{"formula": "AgSbTe2", "sg": "P4/mmm", "xc": "r²SCAN+rVV10", "mean Bader charge (Ag) [e]": 0.23, "mean Bader charge (Sb) [e]": 0.43, "mean Bader charge (Te) [e]": -0.33}
{"formula": "Sc₅FeCu₄", "sg": "P4/mmm", "xc": "r2SCAN", "mean Bader charge (Sc) [e]": 1.46, "mean Bader charge (Fe) [e]": -1.44, "mean Bader charge (Cu) [e]": -1.47}
{"formula": "Sr₂Au₄ZnSi₃", "sg": "P4̄m2", "xc": "r2SCAN", "mean Bader charge (Sr) [e]": 1.42, "mean Bader charge (Au) [e]": -1.06, "mean Bader charge (Zn) [e]": 0.38, "mean Bader charge (Si) [e]": 0.33}
{"formula": "BaSr₃Ca₉", "sg": "Cc", "xc": "r2SCAN", "mean Bader charge (Ba) [e]": 0.55, "mean Bader charge (Sr) [e]": 0.71, "mean Bader charge (Ca) [e]": -0.30}
{"formula": "HoCoGe₂", "sg": "Cmcm", "xc": "r2SCAN", "mean Bader charge (Ho) [e]": 1.63, "mean Bader charge (Co) [e]": -0.57, "mean Bader charge (Ge) [e]": -0.53}
{"formula": "ZrFeCoSn", "sg": "F-43m", "xc": "r2SCAN", "mean Bader charge (Zr) [e]": 1.35, "mean Bader charge (Fe) [e]": -0.51, "mean Bader charge (Co) [e]": -0.59, "mean Bader charge (Sn) [e]": -0.26}
{"formula": "C₁₄H₁₆N₂O₃", "sg": "P1̄", "xc": "r²SCAN+rVV10", "mean Bader charge (C) [e]": 0.31, "mean Bader charge (H) [e]": 0.05, "mean Bader charge (O) [e]": -1.17, "mean Bader charge (N) [e]": -0.84}
{"formula": "Ru₃Pt₂", "sg": "C2/m", "xc": "r2SCAN", "mean Bader charge (Ru) [e]": 0.26, "mean Bader charge (Pt) [e]": -0.39}
{"formula": "La₅Ge₅Si₂", "sg": "C2/m", "xc": "r2SCAN", "mean Bader charge (La) [e]": 1.39, "mean Bader charge (Ge) [e]": -1.12, "mean Bader charge (Si) [e]": -0.67}
{"formula": "La₂NiPd₃Al₂", "sg": "P3m1", "xc": "r2SCAN", "mean Bader charge (La) [e]": 1.51, "mean Bader charge (Ni) [e]": -1.12, "mean Bader charge (Pd) [e]": -1.52, "mean Bader charge (Al) [e]": 1.34}
{"formula": "Fr₂NpI₆", "sg": "Fm3̄m", "xc": "r²SCAN+U", "mean Bader charge (Fr) [e]": 0.86, "mean Bader charge (Np) [e]": 1.94, "mean Bader charge (I) [e]": -0.61}
{"formula": "Rh₂In₉", "sg": "P2₁/c", "xc": "r2SCAN", "mean Bader charge (Rh) [e]": -0.94, "mean Bader charge (In) [e]": 0.21}
{"formula": "Rh₃Ir₂Pt₄", "sg": "C2/m", "xc": "r2SCAN", "mean Bader charge (Rh) [e]": 0.19, "mean Bader charge (Ir) [e]": 0.05, "mean Bader charge (Pt) [e]": -0.17}
{"formula": "ZrTiAuN", "sg": "Cmcm", "xc": "r2SCAN", "mean Bader charge (Zr) [e]": 1.75, "mean Bader charge (Ti) [e]": 1.49, "mean Bader charge (Au) [e]": -1.28, "mean Bader charge (N) [e]": -1.96}
{"formula": "MgGaAs", "sg": "C2", "xc": "r2SCAN", "mean Bader charge (Mg) [e]": 1.61, "mean Bader charge (Ga) [e]": 0.19, "mean Bader charge (As) [e]": -1.80}
{"formula": "BaCa₂Zn", "sg": "Immm", "xc": "r2SCAN", "mean Bader charge (Ba) [e]": 0.87, "mean Bader charge (Ca) [e]": 0.75, "mean Bader charge (Zn) [e]": -2.37}
{"formula": "Hf₂RhAs", "sg": "P2₁/m", "xc": "r2SCAN", "mean Bader charge (Hf) [e]": 1.65, "mean Bader charge (Rh) [e]": -1.86, "mean Bader charge (As) [e]": -1.43}
{"formula": "TlAgMnBr5", "sg": "C2/c", "xc": "r²SCAN+U+rVV10", "mean Bader charge (Tl) [e]": 0.73, "mean Bader charge (Ag) [e]": 0.58, "mean Bader charge (Mn) [e]": 1.39, "mean Bader charge (Br) [e]": -0.54}
{"formula": "NaGaS₃", "sg": "P2₁", "xc": "r2SCAN", "mean Bader charge (Na) [e]": 0.87, "mean Bader charge (Ga) [e]": 1.29, "mean Bader charge (S) [e]": -0.72}
{"formula": "Li₂USn₃Se₆", "sg": "C2/m", "xc": "r²SCAN+rVV10", "mean Bader charge (Li) [e]": 0.91, "mean Bader charge (U) [e]": 1.91, "mean Bader charge (Sn) [e]": 0.97, "mean Bader charge (Se) [e]": -1.11}
{"formula": "Ba₂RhPt₃In₄", "sg": "P4̄m2", "xc": "r2SCAN", "mean Bader charge (Ba) [e]": 1.32, "mean Bader charge (Rh) [e]": -0.71, "mean Bader charge (Pt) [e]": -1.27, "mean Bader charge (In) [e]": 0.47}
{"formula": "UCdBi₂", "sg": "P4/mmm", "xc": "r²SCAN+rVV10", "mean Bader charge (U) [e]": 1.34, "mean Bader charge (Cd) [e]": -0.02, "mean Bader charge (Bi) [e]": -0.66}
{"formula": "La₂CoAu", "sg": "Amm2", "xc": "r2SCAN", "mean Bader charge (La) [e]": 1.19, "mean Bader charge (Co) [e]": -0.92, "mean Bader charge (Au) [e]": -1.46}
{"formula": "HfTaCo", "sg": "Ima2", "xc": "r2SCAN", "mean Bader charge (Hf) [e]": 1.18, "mean Bader charge (Ta) [e]": 0.28, "mean Bader charge (Co) [e]": -1.47}
{"formula": "Nb₃Ir₂Pt", "sg": "P4/mmm", "xc": "r2SCAN", "mean Bader charge (Nb) [e]": 1.19, "mean Bader charge (Ir) [e]": -1.22, "mean Bader charge (Pt) [e]": -1.12}
{"formula": "Zr₅Ga₂Sb", "sg": "I4/mcm", "xc": "r2SCAN", "mean Bader charge (Zr) [e]": 1.00, "mean Bader charge (Ga) [e]": -1.56, "mean Bader charge (Sb) [e]": -1.87}
{"formula": "Ba₃CaPt", "sg": "P4₁", "xc": "r2SCAN", "mean Bader charge (Ba) [e]": 0.80, "mean Bader charge (Ca) [e]": -0.15, "mean Bader charge (Pt) [e]": -2.24}
{"formula": "C₈H₁₁N₃O₃S", "sg": "P1̄", "xc": "r²SCAN+rVV10", "mean Bader charge (C) [e]": 0.39, "mean Bader charge (H) [e]": 0.16, "mean Bader charge (O) [e]": -1.34, "mean Bader charge (N) [e]": -1.37, "mean Bader charge (S) [e]": 3.27}
{"formula": "Mg₂Pd₆BAs", "sg": "P1̄", "xc": "r2SCAN", "mean Bader charge (Mg) [e]": 1.60, "mean Bader charge (Pd) [e]": -0.54, "mean Bader charge (B) [e]": 0.27, "mean Bader charge (As) [e]": -0.24}
{"formula": "Ca2NiVO6", "sg": "P21/m", "xc": "r²SCAN+U", "mean Bader charge (Ca) [e]": 1.61, "mean Bader charge (Ni) [e]": 1.46, "mean Bader charge (V) [e]": 2.37, "mean Bader charge (O) [e]": -1.17}
{"formula": "Cm(BF₄)₃", "sg": "P6₃/m", "xc": "r2SCAN", "mean Bader charge (Cm) [e]": 2.46, "mean Bader charge (B) [e]": 2.52, "mean Bader charge (F) [e]": -0.84}
{"formula": "Sr2MnMoN4", "sg": "Pmmn", "xc": "r2SCAN", "mean Bader charge (Sr) [e]": 1.50, "mean Bader charge (Mn) [e]": 1.26, "mean Bader charge (Mo) [e]": 2.08, "mean Bader charge (N) [e]": -1.58}